Simulation summary

## hydroxylated (101) surface of α-cristobalite SiO2, 4.9 OH nm⁻², all single silanols, reaction O-InCl2* + Sb(SiMe3)3 → O-InCl(Sb(SiMe3)2)* + SiMe3Cl (ligand swap with a co-reactant; following O-H* + InCl3 → O-InCl2* + HCl; the grafted In is bonded to one O and one OH of the surface), 1.63 nm² cell
r2SCAN+rVV10 results
transition-state interatomic distance of the In–Sb bond made in the reaction: 2.72 Å
transition-state interatomic distance of the Si–Cl bond made in the reaction: 2.79 Å
TS bond length of the Sb–Si bond that is cleaved: 2.91 Å
TS bond length of the In–Cl bond that is cleaved: 3.66 Å
lower bound on the magnitude of the imaginary frequency at the transition state: 116 cm⁻¹